{"formula": "rearranged OH-terminated amorphous Al2O3 after adsorption of 5.4 HCl/nm²", "case": "removal of one surface atom as H2O(g), in-plane supercell area: 1.11 nm2", "xc": "rev-vdW-DF2//r2SCAN+rVV10", "remark": "not checked against measurements; a rebuilt layer, which a real surface needn't reach; an upper bound; one patch of a glass that a learned potential made", "removal energy of the most easily removed site found, with surface species providing any ligands [eV]": 0.94}
{"formula": "initially bare Si0.5Ge0.5(100), with buckled dimers (p(2×2)), after adsorbing 4.9 Br per nm²", "case": "removal of one surface atom as GeBr4(g), in-plane supercell area: 1.23 nm2", "xc": "HSE06//r2SCAN+rVV10", "remark": "not checked against measurements; an upper bound; one random arrangement of the alloy", "removal energy of the most easily removed site found, with surface species providing any ligands [eV]": 5.89}
{"formula": "Cl/Al(100) with 9.4 Cl atoms nm⁻² adsorbed on the originally clean surface", "case": "removal of one surface atom as AlCl(g), in-plane supercell area: 1.27 nm2", "xc": "RPBE//r2SCAN+rVV10", "remark": "not checked against measurements; a rebuilt layer, which a real surface needn't reach; an upper bound", "removal energy of the most easily removed site found, with surface species providing any ligands [eV]": 1.71}
{"formula": "mixed H/I-terminated Si(111), made from the one-H-per-top-Si-atom surface by replacing 7.8 H per nm² with I", "case": "removal of one surface atom as SiI2(g), in-plane supercell area: 1.15 nm2", "xc": "r2SCAN+rVV10", "remark": "not checked against measurements; an upper bound", "removal energy of the most easily removed site found, with surface species providing any ligands [eV]": 5.13}
{"formula": "otherwise bare amorphous InGaZnO4 slab carrying 1.7 adsorbed HCl per nm²", "case": "removal of one surface atom as H2O(g), in-plane supercell area: 1.16 nm2", "xc": "rev-vdW-DF2//r2SCAN+rVV10", "remark": "not checked against measurements; a rebuilt layer, which a real surface needn't reach; an upper bound; one patch of a glass that a learned potential made", "removal energy of the most easily removed site found, with surface species providing any ligands [eV]": 2.09}
{"formula": "HF-adsorbed fluorinated w-ZnO(10-10) (rearranged, with surface F, 3.0 HF/nm²)", "case": "removal of one surface atom as ZnF2(g), in-plane supercell area: 1.34 nm2", "xc": "rev-vdW-DF2//r2SCAN+rVV10", "remark": "not checked against measurements; a rebuilt layer, which a real surface needn't reach; an upper bound", "removal energy of the most easily removed site found, with surface species providing any ligands [eV]": 2.87}
{"formula": "Br/Cu(100) with 3.9 Br atoms nm⁻² adsorbed on the originally clean surface", "case": "removal of one surface atom as Cu(g), in-plane supercell area: 1.01 nm2", "xc": "RPBE//r2SCAN+rVV10", "remark": "not checked against measurements; an upper bound", "removal energy of the most easily removed site found, with surface species providing any ligands [eV]": 3.22}
{"formula": "hydroxylated monoclinic HfO2(001), with 7.6 bridging OH per nm², after replacing 5.7 OH per nm² by F", "case": "removal of one surface atom as HfF4(g), 1.05 nm² cell", "xc": "RPBE//r2SCAN+rVV10", "remark": "not checked against measurements; an upper bound", "removal energy of the most easily removed site found, with surface species providing any ligands [eV]": 3.07}
{"formula": "reorganized amorphous SiO2 surface with fluorine after HF adsorption to a coverage of 2.8 nm⁻²", "case": "removal of one surface atom as SiF4(g), in-plane supercell area: 1.45 nm2", "xc": "RPBE//r2SCAN+rVV10", "remark": "not checked against measurements; a rebuilt layer, which a real surface needn't reach; an upper bound; one patch of a glass that a learned potential made", "removal energy of the most easily removed site found, with surface species providing any ligands [eV]": 0.72}